crystal, symmetry, method, atomic volume [Å^3/atom]
In2BAlN4, I-4, DFT (PBEsol), 11.1